Compound; Symmetry; Method; Remark; Result
orthorhombic GeLaSr; Pnma; DFT (r2SCAN); -; "Sr 4d projected DOS at the Fermi level (states/eV per Sr atom) 0.21; La 5d projected DOS at the Fermi level (states/eV per La atom) 0.37; La 4f projected DOS at the Fermi level (states/eV per La atom) 0.046; Ge 4s projected DOS at the Fermi level (states/eV per Ge atom) 0.012; Ge 4p projected DOS at the Fermi level (states/eV per Ge atom) 0.10"
triclinic HgI₆In₂U; P1; hybrid DFT (HSE06); -; maximum absolute site-projected moment within U spheres 2.03 Bohr magnetons
rhombohedral B₂Ca₂Pd₆PtSr; R3̄m; DFT (r2SCAN); -; mean atomic volume 16.8 Å³ per atom
cubic AgBa₂Sr₆; Fm3̄m; DFT (r2SCAN); -; "minimum Sr–Ag interatomic distance 3.18 Å; minimum Ba–Sr interatomic distance 4.45 Å"
tetragonal Co₄Ga₃Ti; I4/mmm; DFT (r2SCAN); -; density of states at the Fermi level 0.28 per eV per atom
monoclinic Ca₂O₈Pt₃; C2/m; DFT (r2SCAN); -; second-order elastic constant C46 -4.8 GPa
orthorhombic BaPdSb₃; Cmcm; r2SCAN+rVV10; -; Fermi-level density of states g(EF) in the presence of SOC 0.40 per eV per atom
K2SnS4; C2/m; r2SCAN+rVV10; -; "mean Bader basin volume V_Bader of K 22.4 Å^3; mean Bader basin volume V_Bader of Sn 18.5 Å^3; mean Bader basin volume V_Bader of S 34.6 Å^3"
tetragonal Al₂B₈Ba₄Br₃NaO₁₈; P4₂nm; DFT (r2SCAN); -; theoretical band gap Eg 4.34 eV
monoclinic O₈P₂U; C2/m; r2SCAN+rVV10; -; "convex hull distance ΔE_hull 9 meV atom⁻¹; E_coh per atom 5.88 eV/atom; ρ_calc 4.72 g/cm3; formation energy E_f calculated with spin–orbit coupling (SOC) -2.638 eV/atom"
orthorhombic HfS₄Sc₂; Cmmm; DFT (r2SCAN); -; E_form -2.05 eV/atom
orthorhombic COSc₄; Imma; DFT (r2SCAN); -; "second-order elastic constant C11 191 GPa; second-order elastic constant C12 32.9 GPa; second-order elastic constant C13 73.1 GPa; second-order elastic constant C22 202 GPa; second-order elastic constant C23 80.9 GPa; second-order elastic constant C33 152 GPa"
rhombohedral LaNi₉Ta₂; R3̄m; DFT (r2SCAN); -; "Ni–Ni nearest-neighbor distance 2.32 Å; minimum Ta–Ni interatomic distance 2.74 Å; minimum La–Ni interatomic distance 2.78 Å"
Rb2BiMoO4(PO4); Ibca; DFT (r2SCAN); -; "number of electrons in occupied 4d states per Mo atom 3.5; normalized first moment of the occupied Mo 4d projected density of states about the VBM -3.76 eV; number of electrons in occupied 3p states per P atom 1.0; normalized first moment of the occupied P 3p projected density of states about the VBM -4.69 eV; number of electrons in occupied 2p states per O atom 4.9; normalized first moment of the occupied O 2p projected density of states about the VBM -2.27 eV"
monoclinic Ca₂O₆TiV; C2/m; hybrid DFT (HSE06); -; theoretical band gap Eg 2.16 eV
cubic F₆NiZr; Fm3̄m; r2SCAN+U; -; "hydrostatic pressure coefficient of the energy gap 17.8 meV/GPa; theoretical slope of Eg versus the natural logarithm of volume -1.65 eV; theoretical dE_g^dir/d ln V -1.65 eV; fractional change in magnetic moment per fractional change in volume -0.02; bulk modulus 92.8 GPa"
monoclinic Au₃Pd₂Pt₂; C2/m; DFT (r2SCAN); -; density of states at the Fermi level 0.67 per eV per atom
tetragonal CuLiNp₂O₂Se₂; P4̄m2; DFT (r2SCAN); -; "effective mass of conduction electrons within the a–b plane 3.2 m_0; conduction-band effective mass along c 3.1 m_0"
cubic La₆NiSn₂; Fm3̄m; DFT (r2SCAN); -; "mean Bader basin volume V_Bader of La 27.6 Å^3; mean Bader basin volume V_Bader of Ni 20.7 Å^3; mean Bader basin volume V_Bader of Sn 46.4 Å^3"
tetragonal Ge₂Hf₂Rh; P4/mbm; DFT (r2SCAN); -; "Vzz at the Ge nucleus 7.13 ×10²¹ V/m²; ηQ(Ge) 0.40; unsigned quadrupole coupling constant (QCC) of Ge 33.8 MHz; highest NQR transition frequency for Ge 5.56 MHz"
trigonal AcCrO₆Te; P312; r2SCAN+U; -; energy separation to the next valence band of the same spin 0.01 eV
BiCu2Te2; P63/mmc; r2SCAN+rVV10; -; "Drude plasma energy ħΩ_p 3.39 eV; root-mean-square Fermi velocity 5.66 ×10⁵ m/s; resistivity–mean free path product (ρλ) 25.5 ×10⁻¹⁶ Ω m²; ħω_p,min 3.38 eV; plasma frequency along the direction where it is highest 3.42 eV; figure of merit ρλ along the optimal transport axis 25.0 ×10⁻¹⁶ Ω m²"
rhombohedral Co₃La₂Sn; R3̄m; DFT (r2SCAN); -; "imaginary part of the interband dielectric function at 0.5 eV 50; imaginary part of the interband dielectric function at 0.75 eV 45; imaginary part of the interband dielectric function at 1 eV 38; imaginary part of the interband dielectric function at 1.25 eV 30; imaginary part of the interband dielectric function at 1.5 eV 21; imaginary part of the interband dielectric function at 2 eV 20"
monoclinic AsCuSc₂; P2₁/m; DFT (r2SCAN); -; product of resistivity and electron mean free path along the least favourable axis 24.8 ×10⁻¹⁶ Ω m²
Ca2Sn3O8; C2/m; DFT (r2SCAN); -; "shear modulus μ 51.3 GPa; Young's modulus E 135 GPa; Poisson's ratio ν 0.32; ρ_calc 5.20 g/cm3; bulk modulus 119 GPa; universal anisotropy index (5G_V/GR + KV/KR − 6) 0.74"
orthorhombic La₁₀NiSb₅; Pmc2₁; r2SCAN+rVV10; -; total spin magnetic moment with spin-orbit coupling 2.28 μB per formula unit
FeNi5Cu2; I4/mmm; DFT (r2SCAN); -; "Drude plasma energy ħΩ_p 5.84 eV; root-mean-square Fermi velocity 5.22 ×10⁵ m/s; resistivity–mean free path product (ρλ) 9.63 ×10⁻¹⁶ Ω m²; ħω_p,min 5.79 eV; plasma frequency along the direction where it is highest 5.94 eV; figure of merit ρλ along the optimal transport axis 9.30 ×10⁻¹⁶ Ω m²"
BaCaFeSe3; Cmcm; r2SCAN+rVV10; -; "unsigned quadrupole coupling constant (QCC) of Ca 0.594 MHz; highest NQR transition frequency for Ca 0.119 MHz; Vzz at the Fe nucleus -10.9 ×10²¹ V/m²; ηQ(Fe) 0.99"
rhombohedral Dy₃Rb₃S₈Te; R3̄m; r2SCAN+rVV10; 4f levels left out; "theoretical minimum direct energy gap 2.23 eV; theoretical Eg (with SOC) 2.04 eV; theoretical smallest direct gap including spin–orbit coupling (SOC) 2.16 eV"
Zr4CP2N; P-3m1; DFT (r2SCAN); -; density of states at the Fermi level 0.38 per eV per atom
rhombohedral CdCs₂F₁₂Hg₃; R3̄m; DFT (r2SCAN); -; "number of electrons in occupied 2p states per F atom 5.7; occupied F 2p band center relative to the Fermi level -2.65 eV"
monoclinic C₆H₄ClCu₂N₅; Cc; r2SCAN+rVV10; -; "mean Bader basin volume V_Bader of Cu 15.3 Å^3; mean Bader basin volume V_Bader of C 9.2 Å^3; mean Bader basin volume V_Bader of N 11.7 Å^3; mean Bader basin volume V_Bader of H 5.4 Å^3; mean Bader basin volume V_Bader of Cl 25.8 Å^3"